Simulation summary

- RhCu2 intermetallic [P-3m1, #164]: r²SCAN 400–700 nm absorption cross section per volume of a sphere in water in the small-particle limit 16 μm²/μm³, 700–1350 nm absorption cross section per volume of a sphere in water in the small-particle limit 2.9 μm²/μm³
- Zr2VNi intermetallic [P4/mmm, #123]: r²SCAN Fermi-level DOS projected onto Zr 4d orbitals (per eV per Zr atom) 1.21, Fermi-level DOS projected onto V 3d orbitals (per eV per V atom) 0.77, Fermi-level DOS projected onto Ni 3d orbitals (per eV per Ni atom) 0.86
- Sb5Se [Imm2]: r2SCAN+rVV10 elastic constant C44 11.3 GPa, elastic constant C55 11.5 GPa, elastic constant C66 28.4 GPa
- LaPd3Ga2 intermetallic [P6/mmm, #191]: r²SCAN real relative permittivity (n² − k²) at 633 nm -4.0, imaginary part of the relative permittivity at 633 nm 14
- barium zinc silicide Ba2Zn2Si3 [Cmcm, #63]: r²SCAN imaginary part of the interband dielectric function at 3 eV 18, imaginary part of the interband dielectric function at 5 eV 6.9
- Mn3Pt12Au intermetallic [P4/mmm, #123]: r²SCAN mean Mn Bader volume 9.5 Å³, mean Pt Bader volume 16.5 Å³, mean Au Bader volume 15.6 Å³
- MgMn3Cl8 [R-3m]: r2SCAN+U+rVV10 net magnetic moment μ 0.00 μB per atom
- C34H38N4O2 [P-1, #2]: r2SCAN+rVV10 electron effective mass in a direction tilted 6 degrees from the a axis 2.7 mₑ, me* (5° from [001]) 20 mₑ
- Ti3Mn3SiAs2 [P-62m, #189]: r2SCAN + SOC magnetic anisotropy constant K -0.22 MJ/m³, magnetic anisotropy energy (MAE) -0.061 meV per magnetic atom, spin magnetization 0.67 T
- KAu(SO4)2 [C2/c, #15]: r²SCAN electron band mass 6.60 mₑ
- Y8CuTe4Se3 [R-3m, #166]: r2SCAN+rVV10 reflectivity at 450 nm 23 %, reflectivity at 550 nm 22 %, reflectivity at 633 nm 33 %, reflectivity at 650 nm 36 %
- Sr4O(SeO3)Se2 [Pm, #6]: r²SCAN hole effective mass along [100] 0.36 mₑ, mh* (∥ b) 8.1 mₑ, effective mass of holes along c* 38 mₑ
- MnOCl [P21/m, #11]: r2SCAN+U+rVV10 Vzz(Mn) 1.27 ×10²¹ V/m², manganese electric field gradient (EFG) asymmetry parameter 0.38, magnitude of the Mn quadrupole coupling constant 10.1 MHz, highest NQR transition frequency for Mn 2.96 MHz, Vzz(O) -5.05 ×10²¹ V/m², oxygen electric field gradient (EFG) asymmetry parameter 0.64
- sodium osmium fluoride NaOs2F11 [I4/mcm, #140]: r²SCAN energy above the convex hull 23 meV per atom, atomisation energy per atom 4.08 eV/atom, volumetric mass density 4.82 g/cc, ΔEf with SOC -2.154 eV/atom
- sodium calcium nickel fluoride Na2CaNiF6 [P21/c, #14]: r2SCAN+U spin splitting between the valence band edges 0.14 eV, conduction band edge splitting ΔEc between spin channels 0.38 eV
- scandium hafnium arsenide ScHf2As3 [C2/m, #12]: r²SCAN free-carrier plasma frequency 2.99 eV, r.m.s. Fermi speed 4.58 ×10⁵ m/s, resistivity–mean free path product (ρλ) 26.6 ×10⁻¹⁶ Ω m², ωp,min 2.51 eV, ħω_p (max) 3.44 eV, ρλ product along the best axis 20.7 ×10⁻¹⁶ Ω m²
- Sc2HfGa intermetallic [P4/mmm, #123]: r²SCAN real relative permittivity (n² − k²) at 633 nm -3.0, imaginary part of the relative permittivity at 633 nm 18
- LaNbMnGe2 [I-4m2]: r²SCAN average interband dielectric loss factor ε″ over the 800–2500 nm band 27
- BaSr2RhIn [P4/mmm]: r²SCAN rhodium electric field gradient (EFG) asymmetry parameter 0.00, Vzz(In) -26.7 ×10²¹ V/m², indium electric field gradient (EFG) asymmetry parameter 0.00, magnitude of the In quadrupole coupling constant 499 MHz, highest NQR transition frequency for In 83.1 MHz
- LaMgSi [P4/nmm]: r²SCAN reflectivity at 450 nm 55 %, reflectivity at 550 nm 51 %, reflectivity at 633 nm 54 %, reflectivity at 650 nm 53 %
- Zn4InSe5 [R3m]: r2SCAN+rVV10 mean atoms-in-molecules (AIM) charge on Zn 0.82 e, mean atoms-in-molecules (AIM) charge on In 0.82 e, mean atoms-in-molecules (AIM) charge on Se -0.82 e
- scandium magnesium germanide ScMgGe [P-62m, #189]: r²SCAN imaginary part of the interband dielectric function at 0.5 eV 41, imaginary part of the interband dielectric function at 0.75 eV 26, imaginary part of the interband dielectric function at 1 eV 18, imaginary part of the interband dielectric function at 1.25 eV 12, imaginary part of the interband dielectric function at 1.5 eV 12, imaginary part of the interband dielectric function at 2 eV 21
- LiYCl4 [I41/a]: r2SCAN shifted to the HSE06 gap refractive index for 589 nm light polarised normal to the c axis 1.83, refractive index for 589 nm light polarised parallel to the c-axis 1.84
- RuPS [P21/c, #14]: r²SCAN electron band mass 1.30 mₑ